Simulation summary

- CdCu4 (No. 87): PET-OMAD-S (machine-learned potential) polycrystalline shear modulus in the Voigt-Reuss-Hill approximation 36.02 GPa, VRH-averaged elastic modulus E 99.05 GPa, elastic stiffness c11 174.3 GPa, elastic stiffness c12 95.80 GPa, elastic stiffness c13 124.8 GPa, elastic stiffness c33 147.6 GPa
- Sn8SSe6Te (No. 65): GGA-PBEsol polycrystalline shear modulus in the Voigt-Reuss-Hill approximation 29.75 GPa, VRH-averaged elastic modulus E 75.58 GPa, Poisson's ratio from the Hill-averaged bulk and shear moduli 0.270, longitudinal sound velocity vl (polycrystalline) 3.905 km s⁻¹, speed of sound (shear waves, polycrystal) 2.191 km s⁻¹, ΘD (elastic) 243.4 K
- K2SF6 (Fm-3m): PET-MAD-S 1.6 (machine-learned potential) polycrystalline shear modulus in the Voigt-Reuss-Hill approximation 11.70 GPa, VRH-averaged elastic modulus E 30.01 GPa, elastic stiffness c11 36.74 GPa, elastic stiffness c12 16.14 GPa, elastic stiffness c44 12.74 GPa, Poisson's ratio from the Hill-averaged bulk and shear moduli 0.283
- MoZrSnSe6 (No. 146): rVV10 polycrystalline shear modulus in the Voigt-Reuss-Hill approximation 16.09 GPa, VRH-averaged elastic modulus E 41.15 GPa, elastic stiffness c11 71.81 GPa, elastic stiffness c12 25.30 GPa, elastic stiffness c13 14.87 GPa, elastic stiffness c33 40.08 GPa